DFT results

Crystal & System & Theory & Mean distance between the dopant and its 3 nearest neighbours [angstrom] & Atomic volume change ΔΩ/Ω$_0$ [%] \\
\hline
mcbirneyite (Cu$_3$V$_2$O$_8$) & P at the O position (site 2 of 4), 1 in 16 & GGA-PBEsol & 2.041 & 12.56 \\